Compound & Functional & Result \\
\hline
Pt(111)/TiPtGe(110) interface, coincidence cell 2 & r2SCAN+rVV10 & shortest interatomic distance across the interface 2.42 Å; dipole-induced potential shift at the interface 1.56 eV \\
monolayer WSSe stacked on monolayer MoTeSe & r2SCAN+rVV10 & binding energy per unit area 17.6 meV/Å²; interlayer distance d 3.53 Å; interface dipole (ID) -0.0618 eV \\